{"formula": "cubic AlOs", "sg": "Pm-3m, No. 221", "case": "Zn dissolved, chemical-potential range limited by precipitation of the pure elements or by vacancies forming spontaneously, without other compounds as competing phases", "xc": "PBEsol on r2SCAN geometries", "remark": "the same calculation in r2SCAN missed its lab check; this route is in doubt", "equilibrium Ea for Os-vacancy-assisted diffusion from the ground-state site, Os-rich [eV]": 4.27, "activation energy for Al-vacancy-mediated diffusion at equilibrium under Os-rich conditions, referenced to the most stable site [eV]": 6.59, "activation energy for Os-vacancy-mediated diffusion at equilibrium under Al-rich conditions, referenced to the most stable site [eV]": 3.56, "equilibrium Ea for Al-vacancy-assisted diffusion from the ground-state site, Al-rich [eV]": 8.71}
{"formula": "CH on Se's site in free-standing monolayer 1T-SnSe2", "xc": "rev-vdW-DF2", "remark": "not checked against measurements", "formation energy when neutral (from graphite, H2 gas and solid Se) [eV]": 2.98}
{"formula": "monoclinic HfO2", "sg": "P21/c", "case": "N on O's site next to Sn on Hf's site, charge +1, on the O site with 3 Hf at 2.04 to 2.14 Å", "xc": "r²SCAN", "Bader effective charge of an individual O atom at a distance of 2.1 Å from the defect center [e]": -0.92, "Bader effective charge of an individual O atom at a distance of 2.2 Å from the defect center [e]": -1.29, "Bader effective charge of an individual O atom at a distance of 2.3 Å from the defect center [e]": -1.30, "Bader effective charge of an individual O atom at a distance of 2.4 Å from the defect center [e]": -1.33, "Bader effective charge of an individual O atom at a distance of 2.6 Å from the defect center [e]": -1.33, "Bader effective charge of an individual O atom at a distance of 2.7 Å from the defect center [e]": -1.34}
{"formula": "2H-aluminium nitride", "case": "Ti-Y pair (Ti(Al)–Y(Al)), charge -1, spin 1, about Cs symmetry, nucleus: N with 2 Al at 1.81 Å, 1 Y at 2.12 Å and 1 Ti at 2.18 Å, 2.18 Å from the atom with the most spin", "xc": "HSE06", "¹⁴N principal hyperfine coupling constant (smallest in magnitude) [MHz]": -2.30, "nitrogen-14 hyperfine interaction tensor eigenvalue with the middle absolute value [MHz]": -2.46, "¹⁴N hyperfine A-tensor eigenvalue with the largest absolute value [MHz]": -3.93, "part of the ¹⁴N hyperfine constant a_iso due to core-electron spin polarization [MHz]": -0.13}
{"formula": "cubic gallium monophosphide", "case": "Cr substituting for Ga, charge -2, spin 5/2, about Td symmetry, nucleus: P with 4 Ga at 2.35 to 2.36 Å, 9.74 Å from the atom with the most spin, mean of 12 alike", "xc": "HSE06", "remark": "the isotropic part lacks core polarization", "³¹P isotropic hyperfine interaction a_iso [MHz]": 1.55, "³¹P anisotropic hyperfine coupling constant b (A∥ = a + 2b) [MHz]": 0.09}
{"formula": "gallium zinc oxide (amorphous, 1 Ga per 5 Zn)", "case": "O atom (neighbours Zn at 1.83 Å (which has 4 O), Zn at 1.86 Å (4 O), Zn at 1.91 Å (4 O); 2.74 Å from the defect) at an O vacancy (charge +2; the missing O was bonded to 1 Ga and 2 Zn; nearest metals Ga at 2.4 Å, Zn at 2.7 Å, Zn at 2.7 Å, Zn at 2.7 Å and Zn at 2.8 Å)", "xc": "r2SCAN ΔSCF", "remark": "not checked against measurements; a learned potential made the glass; without the cell's charged background, about 0.2 eV higher per unit of positive charge", "O 1s core-level binding energy shift relative to the O average in the defect-free film [eV]": -0.65}
{"formula": "BP (F-43m) with 3.12% of the P atoms replaced by O (1.3×10²¹ cm⁻³)", "case": "ordered doping, neutral 3m-symmetry centers, lattice parameters constrained to undoped r2SCAN values, excluding spin-orbit coupling", "xc": "HSE06 on r2SCAN geometries", "remark": "not checked against measurements", "M_rms·V_cell for dopant scattering of electrons (q = 0.69 Å⁻¹, states 0.04 eV from Ec) [eV Å³]": 92}
{"formula": "cubic carbon", "sg": "Fd-3m, No. 227", "case": "substitutional Mo impurity, charge 0, spin 1, about Td symmetry, nucleus: Mo with 12 C at 1.86 to 2.59 Å, part of the defect and with the most spin", "xc": "HSE06", "net spin within the atom's Voronoi cell [electrons]": 1.474, "s-orbital spin population in the atom's PAW sphere [electrons]": 0.010, "site-projected net spin of p character (PAW sphere) [electrons]": -0.008, "d-projected spin magnetization within the atom's PAW sphere [electrons]": 1.367}